With DFT-r2SCAN, we obtain for InScAlGaO6 (R3) (remark: doubtful: it includes the strain energy of another functional's geometry) an energy of mixing from InAlGa2O6 and InSc2AlO6 in the R3 structure of -2.272 meV/atom.
Calculations on the neutral Zn vacancy in Mg₂CdZn₃O₆ (R3) (24-atom supercell, elemental reference states) with DFT-r2SCAN (remark: doubtful: it includes the strain energy of another functional's geometry) yield a formation energy of 6.18 eV.
With DFT-PBEsol, we obtain for a neutral B antisite on the As site in cubic boron arsenide (32-atom simulation cell) (remark: doubtful: the k-points may have missed a band edge, or a crossing of bands) a computed widest gap near the Fermi level of 1.034 eV. When undoped BAs (zincblende, F-43m) is measured, the band gap is 1.82 eV.
With DFT-PBE, we obtain for an ordered MnS₀.₅Te₀.₅(112̄0) slab (R3m) (slab thickness = 4.2 Å) an electron affinity of 4.43 eV.